formula; system; method; remark; result
clean (111) facet of Cu; "reaction C8H18O3P* → C8H17* + HO3P* at a full inhibitor layer of octylphosphonic acid (bound by OctPO3H2 → PC8H18O3* + ½ H2; 5.4 per nm²), 1.48 nm² cell"; rev-vdW-DF2//r2SCAN+rVV10; "r2SCAN+rVV10 missed its lab check on layers' densities and losses; a higher saddle may lie on the way; a surface atom is also pulled from its site; an unconfirmed saddle; other bonds change too"; barrier height 2.57 eV
amorphous Si3N4 with 4.3 NH2 and 4.3 NH per nm², carrying the product of N-H* + Ru(cymene)(chd) → N-Ru(cymene)(chd·H)*; reaction Ru(cymene)(chd·H)* + H2 → Ru(chd·H)(H2)* + cymene (with the co-reactant's H-H bond parted), 1.16 nm² cell; ωB97M-V//r2SCAN+rVV10; "not checked against measurements; a lower path may exist; crowded by its periodic images; its edge-sharing tetrahedra may be unusually reactive; one patch of a glass that a learned potential made; the reference surface relaxed to a lower form; the saddle covers only part of the step; the slab has a lower form; the surface rearranged as it relaxed"; "ΔE‡ (from the adsorbed state) 0.86 eV; transition-state energy relative to the separated reactants 0.72 eV"
aminated m-HfO2(001) with 3.8 bridging NH2/nm² and 3.8 bridging OH/nm²; reaction O-H* + HfCl4 → O-HfCl3* + HCl, 1.06 nm² cell; HSE06-D3(BJ)//r2SCAN+rVV10; "r2SCAN+rVV10 missed its lab check on barriers; the slab has a lower form"; "ΔE‡ (from the adsorbed state) 1.18 eV; transition-state energy relative to the separated reactants -1.47 eV"
hydrogen-terminated silicon (110) surface with one H atom on each topmost Si; reaction Si-H* + HfCp(NMe2)3 → Si-Hf(NMe2)3* + CpH (HfCp(NMe2)3 = (cyclopentadienyl)tris(dimethylamido)hafnium), 1.25 nm² cell; r2SCAN+rVV10; this method missed its lab check on barriers; "ΔE‡ (from the adsorbed state) 2.29 eV; transition-state energy relative to the separated reactants 1.69 eV"
Si0.5Ge0.5(100)-(2×1), with one H on each dimer atom; reaction Si-H* + SiH3Cl → Si-SiH3* + HCl, 1.22 nm² cell; ωB97M-V//r2SCAN+rVV10; "r2SCAN+rVV10 missed its lab check on barriers; one random arrangement of the alloy"; "ΔE‡ (from the adsorbed state) 1.99 eV; transition-state energy relative to the separated reactants 1.64 eV"
clean (110) facet of Mo; "reaction Ru(acac)2(CO)2 → C12H13O6Ru* + H* (by C-H scission; Ru(acac)2(CO)2 = bis(acetylacetonato)dicarbonylruthenium), 1.54 nm² cell"; RPBE//r2SCAN+rVV10; "r2SCAN+rVV10 missed its lab check on barriers; a lower path may exist; the adsorbed molecule has a nearly broken bond"; ΔE‡ (from the adsorbed state) 0.72 eV
bare TiSi2(001) in the C54 phase; "reaction C2H5O* → C2H4O + H* at a full inhibitor layer of ethanol (bound by EtOH → C2H5O* + H*; 5.1 per nm²), 1.57 nm² cell"; r2SCAN+rVV10; "this method missed its lab check on layers' densities and losses; a lower path may exist; the slab has a lower form"; "barrier height 1.70 eV; greatest barrier out of a local minimum on the reaction path 1.75 eV"
amorphous MoO3 with 4.1 OH per nm² (a model of molybdenum's native oxide); reaction Mo(C6H6)2 → C12H11Mo* + H* (by C-H scission, and then H2O leaves to the gas, taking the surface's OH with it), 1.46 nm² cell; r2SCAN+rVV10; "this method missed its lab check on barriers; a higher saddle may lie on the way; a lower path may exist; a structure isn't fully relaxed; its electronic state is in doubt; one patch of a glass that a learned potential made; other bonds change too; the path was followed in a higher electronic state"; "ΔE‡ (from the adsorbed state) 1.05 eV; transition-state energy relative to the separated reactants -1.42 eV"
amorphous WO3 with 4.1 OH per nm² (a model of tungsten's native oxide), carrying the product of O-H* + Ru(dmbd)(CO)3 → O-Ru(CO)3(dmbd·H)*; reaction Ru(CO)3(dmbd·H)* + H2 → Ru(CO)2(dmbd·H)(H2)* + CO, 1.46 nm² cell; rev-vdW-DF2//r2SCAN+rVV10; "not checked against measurements; one patch of a glass that a learned potential made; the ligand could probably leave far faster unaided; the saddle may be that of another motion"; "ΔE‡ (from the adsorbed state) 1.40 eV; transition-state energy relative to the separated reactants 1.28 eV"
amorphous SiO2 with 4.1 OH per nm² after the reaction O-H* + CoCp2 → O-Co(C5H5)* + CpH; reaction Co(C5H5)* + H2 → CoH(C5H5)* + H* (with that H on an atom that held the fragment), 1.45 nm² cell; ωB97M-V//r2SCAN+rVV10; "not checked against measurements; a spin crossing wasn't calculated; an unconfirmed saddle; one patch of a glass that a learned potential made; the precursor's own reaction is doubtful; the slab has a lower form"; "ΔE‡ (from the adsorbed state) 1.01 eV; transition-state energy relative to the separated reactants 0.95 eV"
AlN(0001), with NH2 on three in four of the top Al atoms and NH3 on the rest, carrying the product of Mo(cht)(CO)3 → Mo(cht)(CO)2* + CO; reaction Mo(cht)(CO)2* + H2 → Mo(cht)(CO)(H2)* + CO, 1.00 nm² cell; r2SCAN+rVV10; "not checked against measurements; the ligand could probably leave far faster unaided; the polar slab has an unscreened field"; "ΔE‡ (from the adsorbed state) 2.03 eV; transition-state energy relative to the separated reactants 1.95 eV"
TiN(111) with θ(O) = 1 at the next N sites and θ(H) = 1/3 on top of the O; "reaction C5H13O2Si* + H2O → C5H14O3Si + H* at a full inhibitor layer of trimethoxy(propyl)silane (bound by Si(nPr)(OMe)3 + H* → SiC5H13O2* + CH4O; 1.8 per nm²), 1.62 nm² cell"; optB88-vdW//r2SCAN+rVV10; "r2SCAN+rVV10 missed its lab check on layers' densities and losses; other bonds change too"; "ΔE‡ (from the adsorbed state) 2.56 eV; transition-state energy relative to the separated reactants 1.85 eV; reaction energy before product desorption, relative to the separated reactants -0.12 eV; reaction energy between isolated reactants and isolated products 1.47 eV; by-product desorption energy 1.59 eV"